Q: What does MACE-MPA-0 (machine-learned potential) give for LiBS2 (R3m)?
A: The E_f is -0.5 eV atom⁻¹.

Q: What does PBE+D3(BJ) give for AgH2KO2 (Pm) (remark: doubtful: it relaxed to a cell whose proportions differ from the given one's by over 8%)?
A: The E_f is -0.9 eV atom⁻¹.

Q: What does DFT (PBEsol) give for Ca3Ag3SbPAs (P-6)?
A: The E_f is -0.8 eV atom⁻¹.

Q: What does DFT (PBEsol) give for PSbSr (P4/nmm)?
A: The E_f is -0.7 eV atom⁻¹.

Q: What does DFT (PBEsol) give for GaAlNP (P3m1)?
A: The E_f is -0.4 eV atom⁻¹.

Task: estimate the PET-OMat-S (machine-learned potential) result for AgFe6Sn4 (R-3m).
Answer: E_f 0.1 eV atom⁻¹

Task: estimate the MACE-MPA-0 (machine-learned potential) result for cubic HfO3Pb (optimized from Pm-3m input geometry).
Answer: E_f -2.7 eV atom⁻¹

Task: estimate the r2SCAN meta-GGA result for PbSnMoO6 (P312).
Answer: E_f -1.9 eV atom⁻¹

Task: estimate the r2SCAN meta-GGA result for MoSiZr (P-62m).
Answer: E_f -0.7 eV atom⁻¹

Task: estimate the SCAN result for AuSbSn8 (C222) (remark: doubtful: it includes the strain energy of another functional's geometry).
Answer: E_f 0.1 eV atom⁻¹

Q: What does DFT (PBE) give for CuPt (Pm-3m)?
A: The E_f is -0.1 eV atom⁻¹.

Task: estimate the DFT (PBEsol) result for HfNiTi2Si4 (P4/mmm).
Answer: E_f -0.5 eV atom⁻¹

Task: estimate the DFT (PBEsol) result for BInSb2 (P3m1).
Answer: E_f 0.5 eV atom⁻¹

Q: What does DFT (PBEsol) give for BiGaS3 (P21/m)?
A: The E_f is -0.5 eV atom⁻¹.

Measurements on AsCu3 (phase not stated) find a formation enthalpy of -11.7 kJ/mol (298 K).
Q: What does PET-OMAD-S (machine-learned potential) give for AsCu3 (P63/mmc)?
A: The E_f is 0.1 eV atom⁻¹.

When Al2S3 (P61) is measured, the formation enthalpy is -172.9 kcal/mol (298 K, combustion microbomb calorimetry).
Task: estimate the vdW-DF-cx result for Al2S3 (Cc) (remark: doubtful: it includes the strain energy of another functional's geometry).
Answer: E_f -1.2 eV atom⁻¹